HSE03 run on Cu8In (space group I4/mmm), (100) surface, 15.5 Å thick film (remark: doubtful: it includes the strain energy of another functional's geometry) finished: surface energy γ = 1.4 J/m^2